DFT results

compound & symmetry & case & functional & remark & result \\
\hline
wurtzite AlN & P63mc & P on Al's site, net spin 1 μB at charge +1 and 0 μB at charge 0, in a metastable form at charge 0 & DD-r2SCAN + one-dimensional multiphonon theory with HSE06 coupling & one charge is never the lowest (negative U); one vibration describes it poorly; such values missed their lab check badly, and real capture can be far faster & direct NMP electron capture cross section, 300 K, charge state +1 8.3e-14 cm² \\
baddeleyite-type hafnium dioxide & - & F_O-Ti_Hf, 3-fold Hf-coordinated O site, mean distance 2.08 Å, total magnetic moment 1 μB for q = 0 and 2 μB for q = -1 & r2SCAN + one-dimensional multiphonon theory with HSE06 coupling & from an extrapolated curve; such values missed their lab check badly, and real capture can be far faster & direct NMP electron capture cross section, 300 K, charge state 0 1.2e-14 cm² \\
rutile titania & - & point defect Cr_Ti, overall spin moment 0 μB when the defect charge is +2, 1 μB when it is +1 & HISS + one-dimensional multiphonon theory with HSE06 coupling & a lower electronic state was found; depends on the cell's size; the host also self-traps holes; other routes probably dominate; such values missed their lab check badly, and real capture can be far faster & hole-capture cross section of the +1 charge state at 300 K, direct multiphonon process 1.1e-20 cm² \\
sapphire (aluminium oxide) & - & point defect C_Al, total spin moment of 0 μB in the -1 charge state and 1 μB in the -2 charge state, with a metastable structure in the -1 charge state & r2SCAN + one-dimensional multiphonon theory with HSE06 coupling & it has rearranged away from the named sites; one charge is never the lowest (negative U); one vibration describes it poorly; other routes probably dominate; such values missed their lab check badly, and real capture can be far faster & hole-capture cross section of the -2 charge state at 300 K, direct multiphonon process 5.1e-23 cm² \\
cubic yttrium(III) oxide & - & point defect Sn_Y, 6-fold O-coordinated Y site, mean distance 2.28 Å, total magnetic moment 1 μB for q = 0 and 0 μB for q = -1 & r2SCAN + one-dimensional multiphonon theory with HSE06 coupling & one charge is never the lowest (negative U); such values missed their lab check badly, and real capture can be far faster & direct NMP electron capture cross section, 300 K, charge state 0 4.1e-14 cm² \\
4H-silicon carbide & P6₃mc, no. 186 & Cl_C-Hᵢ, k-type C site, M = 1 μB (q = +1), M = 0 μB (q = 0), metastable structure at q = 0 & DD-r2SCAN + one-dimensional multiphonon theory with HSE06 coupling & depends on the cell's size; near or past the s-wave limit, so it only shows fast capture; such values missed their lab check badly, and real capture can be far faster & direct NMP electron capture cross section, 300 K, charge state +1 1e-13 cm² \\
cubic boron nitride (BN) & F4̄3m, no. 216 & point defect Bᵢ, overall spin moment 0 μB when the defect charge is +3, 1 μB when it is +2 & HISS + one-dimensional multiphonon theory with HSE06 coupling & one charge is never the lowest (negative U); one vibration describes it poorly; from an extrapolated curve; near or past the s-wave limit, so it only shows fast capture; such values missed their lab check badly, and real capture can be far faster & direct NMP electron capture cross section, 300 K, charge state +3 4.8e-13 cm² \\
monoclinic ZrO2 & P21/c & Cl on O's site, on the O site with 3 Zr neighbours at a mean 2.09 Å, net spin 0 μB at charge +1 and 1 μB at charge 0 & DD-r2SCAN + one-dimensional multiphonon theory with HSE06 coupling & from an extrapolated curve; near or past the s-wave limit, so it only shows fast capture; such values missed their lab check badly, and real capture can be far faster & direct NMP electron capture cross section, 300 K, charge state +1 1.7e-12 cm² \\
bixbyite In2O3 & Ia-3 & Se on O's site, net spin 1 μB at charge +1 and 0 μB at charge 0 & DD-r2SCAN + one-dimensional multiphonon theory with HSE06 coupling & one charge is never the lowest (negative U); the host also self-traps holes; from an extrapolated curve; depends on where the coupling is taken; such values missed their lab check badly, and real capture can be far faster & hole-capture cross section of the 0 charge state at 300 K, direct multiphonon process 1.2e-18 cm² \\
diamond cubic silicon & Fd3̄m, no. 227 & Bi_Si-Nᵢ, overall spin moment 1 μB when the defect charge is +1, 0 μB when it is 0 & HISS + one-dimensional multiphonon theory with HSE06 coupling & from an extrapolated curve; other routes probably dominate; such values missed their lab check badly, and real capture can be far faster & direct NMP electron capture cross section, 300 K, charge state +1 2.4e-14 cm² \\
ordered Hf₀.₅Zr₀.₅O₂ & Pc, no. 7 & point defect S_O, O site, 2 Hf + 1 Zr neighbours at a mean 2.11 Å, net moment 1 μB at charge +1 and 0 μB at charge 0 & DD-r2SCAN + one-dimensional multiphonon theory with HSE06 coupling & one charge is never the lowest (negative U); the host also self-traps holes; from an extrapolated curve; such values missed their lab check badly, and real capture can be far faster & hole-capture cross section of the 0 charge state at 300 K, direct multiphonon process 7.2e-18 cm² \\
zinc-blende gallium(III) arsenide & F4̄3m, no. 216 & point defect Moᵢ, overall spin moment 2 μB when the defect charge is +2, 1 μB when it is +1 & r2SCAN + one-dimensional multiphonon theory with HSE06 coupling & from an extrapolated curve; other routes probably dominate; such values missed their lab check badly, and real capture can be far faster & direct NMP electron capture cross section, 300 K, charge state +2 3.7e-23 cm² \\